| Formula | Space group | Case | Theory | Remark | Result |
|---|---|---|---|---|---|
| W | Im-3m | free-standing 1.12 nm thick (110) film, 5 atomic layers, with 7 O atoms/nm² adsorbed in an ordered layer on the top face | r2SCAN | - | relaxed interlayer spacing d_1,2 (layers numbered from the top) 2.200 Å; relaxed interlayer spacing d_2,3 (layers numbered from the top) 2.251 Å; relaxed interlayer spacing d_3,4 (layers numbered from the top) 2.251 Å |
| trigonal Al₃Pt₂ | P-3m1 | freestanding (01-12) thin film (t = 0.42 nm), 6-layer slab | r2SCAN | - | relaxed interlayer spacing d_1,2 (layers numbered from the top) 0.194 Å; relaxed interlayer spacing d_2,3 (layers numbered from the top) 0.275 Å; relaxed interlayer spacing d_3,4 (layers numbered from the top) 1.407 Å |
| hexagonal vanadium disilicide | P6₂22 | freestanding (10-11) thin film (t = 1.07 nm), 23-layer slab, Si-terminated on both sides, outermost Si–Si interlayer spacing 0.60 Å before relaxation | r2SCAN | magnetic here, unlike the bulk, perhaps spuriously | relaxed interlayer spacing d_1,2 (layers numbered from the top) 0.039 Å; relaxed interlayer spacing d_2,3 (layers numbered from the top) 0.579 Å; relaxed interlayer spacing d_3,4 (layers numbered from the top) 0.476 Å |
| tetragonal niobium phosphide | I4₁md | freestanding (112) thin film (t = 0.66 nm), 6 atomic planes, different top and bottom terminations (top: Nb), ordered array of 3.4 N adatoms per nm² on the upper surface | r2SCAN | magnetic here, unlike the bulk, perhaps spuriously | relaxed interlayer spacing d_1,2 (layers numbered from the top) 0.059 Å; relaxed interlayer spacing d_2,3 (layers numbered from the top) 1.979 Å; relaxed interlayer spacing d_3,4 (layers numbered from the top) 0.416 Å |
| hexagonal molybdenum phosphide | P-6m2 | freestanding (10-10) thin film (t = 0.84 nm), 6 atomic planes, different top and bottom terminations (top: P), ordered array of 9.7 O adatoms per nm² on the upper surface | r2SCAN | - | relaxed interlayer spacing d_1,2 (layers numbered from the top) 0.938 Å; relaxed interlayer spacing d_2,3 (layers numbered from the top) 1.857 Å; relaxed interlayer spacing d_3,4 (layers numbered from the top) 0.962 Å |
| hexagonal tantalum disilicide | P6₂22 | freestanding (0001) thin film (t = 0.66 nm), 3-layer slab | r2SCAN | - | relaxed interlayer spacing d_1,2 (layers numbered from the top) 2.215 Å; relaxed interlayer spacing d_2,3 (layers numbered from the top) 2.215 Å |
| trigonal ditantalum nitride | P-3m1 | freestanding (01-11) thin film (t = 0.7 nm), 9 atomic planes, both surfaces ending in Ta 0.18 Å above the adjacent N plane as cut | r2SCAN | - | optimized spacing between atomic layers 1 and 2 counted from the top surface (negative since the layers have crossed) -0.121 Å; relaxed interlayer spacing d_2,3 (layers numbered from the top) 0.346 Å; relaxed interlayer spacing d_3,4 (layers numbered from the top) 1.993 Å |
| trigonal Al₃Pd₂ | P-3m1 | freestanding (0001) thin film (t = 0.52 nm), 5 atomic planes, both surfaces ending in Al 1.02 Å above the adjacent Pd plane as cut | r2SCAN | - | relaxed interlayer spacing d_1,2 (layers numbered from the top) 0.783 Å; relaxed interlayer spacing d_2,3 (layers numbered from the top) 0.900 Å; relaxed interlayer spacing d_3,4 (layers numbered from the top) 0.900 Å |
| hexagonal palladium silicide | P-62m | freestanding (10-10) thin film (t = 1.68 nm), 21 atomic planes, both surfaces ending in Pd 0.34 Å above the adjacent Si plane as cut | r2SCAN | - | relaxed interlayer spacing d_1,2 (layers numbered from the top) 0.261 Å; relaxed interlayer spacing d_2,3 (layers numbered from the top) 0.197 Å; relaxed interlayer spacing d_3,4 (layers numbered from the top) 1.537 Å |